Simulation summary

Within r2SCAN, intermetallic Pd$_{6}$Cu$_{2}$Ag (Fmmm) is found to have an imaginary part of the interband dielectric function at 3 eV of 9.4 and an imaginary part of the interband dielectric function at 5 eV of 5.5.
SrSnO3 (C2/m) was studied in r2SCAN, where its a-axis electron effective mass equals 0.33 m_0, its electron effective mass along [010] equals 0.35 m_0 and its out-of-plane (⊥ ab) electron effective mass m* equals 0.40 m_0.
Within r²SCAN+rVV10, NbNi$_{2}$Te$_{2}$Se (P2$_{1}$/m) is found to have a volume per atom of 21.5 Å^3/atom.
Within r2SCAN, intermetallic Nb$_{4}$Ir$_{5}$Al (P4/mmm) is found to have a density of electronic states at ε$_{F}$ of 0.65 per eV per atom.
Within r²SCAN+rVV10, the potassium sodium titanium sulfide KNaTiS$_{3}$ (Cmcm) is found to have an avg. Bader charge (K) of 0.86 e, an avg. Bader charge (Na) of 0.85 e, an avg. Bader charge (Ti) of 1.84 e and an avg. Bader charge (S) of -1.18 e.
Within r²SCAN+U, PbFeO(BO$_{3}$) (Pnma) is found to have an electric field gradient V$_{zz}$ at Pb of 20.6 ×10²¹ V/m², a Pb quadrupolar asymmetry parameter η$_{Q}$ of 0.92, an electric field gradient V$_{zz}$ at Fe of -8.36 ×10²¹ V/m², a Fe quadrupolar asymmetry parameter η$_{Q}$ of 0.60, an electric field gradient V$_{zz}$ at B of 2.56 ×10²¹ V/m² and a B quadrupolar asymmetry parameter η$_{Q}$ of 0.06.
the barium titanium niobium oxide Ba$_{3}$Ti$_{2}$NbO$_{9}$ (P$\bar{3}$m1) was studied in r²SCAN+U, where its barium 5p occupation number per atom equals 5.9, its occupied Ba 5p band centre relative to E$_{F}$ equals -13.05 eV, its titanium 3d occupation number per atom equals 2.0, its occupied Ti 3d band centre relative to E$_{F}$ equals -4.94 eV, its niobium 4d occupation number per atom equals 2.6 and its occupied Nb 4d band centre relative to E$_{F}$ equals -6.08 eV.
Within r²SCAN+rVV10, the francium lutetium mercury sulfide FrLuHgS$_{3}$ (Cmcm) is found to have a volume per atom of 28.0 Å^3/atom.
FrUZrTe5 (Pmma) was studied in r²SCAN+rVV10, where its occupied Te 5s band centre relative to E$_{F}$ equals -10.80 eV, its tellurium 5p occupation number per atom equals 4.4 and its occupied Te 5p band centre relative to E$_{F}$ equals -2.32 eV.
ZnNiCoF6 (P-31c) was studied in r²SCAN+U, where its modulus of elasticity in shear equals 43.5 GPa, its Young's modulus E equals 116 GPa, its Poisson's ratio equals 0.33, its ρ$_{calc}$ equals 4.90 g/cc, its bulk modulus −V(∂P/∂V) equals 111 GPa and its elastic anisotropy index Aᵁ equals 0.54.
Within r2SCAN, ordered YTa$_{0.5}$Nb$_{0.5}$Ge (P$\bar{4}$m2) is found to have an electric field gradient V$_{zz}$ at Y of -3.60 ×10²¹ V/m², an Y quadrupolar asymmetry parameter η$_{Q}$ of 0.04, an electric field gradient V$_{zz}$ at Ta of 5.84 ×10²¹ V/m², a Ta quadrupolar asymmetry parameter η$_{Q}$ of 0.00, a size of the Ta NMR quadrupolar coupling C$_{Q}$ of 447 MHz and a highest pure quadrupole resonance frequency of tantalum of 95.9 MHz.
Within r²SCAN+rVV10, CsBr$_{2}$Cl$_{6}$ (C2/c) is found to have an electric field gradient V$_{zz}$ at Cs of 2.02 ×10²¹ V/m², a Cs quadrupolar asymmetry parameter η$_{Q}$ of 0.97, a size of the Cs NMR quadrupolar coupling C$_{Q}$ of 0.168 MHz, a highest pure quadrupole resonance frequency of cesium of 0.032 MHz, an electric field gradient V$_{zz}$ at Br of 115 ×10²¹ V/m² and a Br quadrupolar asymmetry parameter η$_{Q}$ of 0.09.